{"formula": "Os5MoSi4", "sg": "P4mm", "xc": "DFT-r2SCAN", "E_f [eV per atom]": -0.24}
{"formula": "Au5MgPr3", "sg": "P63/mcm", "xc": "DFT-r2SCAN", "density [g/cm^3]": 11.07, "energy relative to competing phases [meV atom⁻¹]": 55, "DOS(EF) [per eV per atom]": 0.52}
{"formula": "NbAcO4", "sg": "Cmc21", "xc": "DFT-HSE06", "theoretical minimum direct band gap [eV]": 4.49, "density [g/cm^3]": 7.52, "energy relative to competing phases [meV atom⁻¹]": 25}
{"formula": "Zr3Hf3N", "sg": "R3", "xc": "DFT-PBEsol", "E_f [eV per atom]": -0.59}
{"formula": "Cr2NdBaO6", "sg": "Fm-3m", "xc": "DFT-PBE", "elastic shear modulus [GPa]": 102, "Young's modulus [GPa]": 257}
{"formula": "CuAgKO4", "sg": "C2/m", "case": "wavelength: 633, thickness: 10", "xc": "DFT-r2SCAN", "b* value": -17, "metric chroma (C*)": 17, "solar absorption efficiency of a flat surface [%]": 78, "visible light transmittance of a 10 nm thick film [%]": 82, "spectral width of the hyperbolic region [eV]": 0.67}
{"formula": "CrCu4Br7", "sg": "F-43m", "xc": "r²SCAN+U", "E_f [eV per atom]": -0.52}
{"formula": "HfMoSn4", "sg": "F222", "xc": "DFT-r2SCAN", "net magnetic moment μ [Bohr magnetons per atom]": 0.00}
{"formula": "AgCrTiS4", "sg": "Imma", "xc": "DFT-r2SCAN", "volume [Å^3/atom]": 19.2}
{"formula": "Mg4KAs3", "sg": "P4/mmm", "xc": "r²SCAN+rVV10", "net magnetic moment μ [Bohr magnetons per atom]": 0.00}
{"formula": "PI3·H2O", "sg": "Cm", "xc": "r²SCAN+D4", "E_f [eV per atom]": -0.43}
{"formula": "RuFe2V", "sg": "P4mm", "xc": "DFT-r2SCAN", "density [g/cm^3]": 8.66, "energy relative to competing phases [meV atom⁻¹]": 8, "cohesive energy [eV per atom]": 5.24, "DOS(EF) [per eV per atom]": 0.38}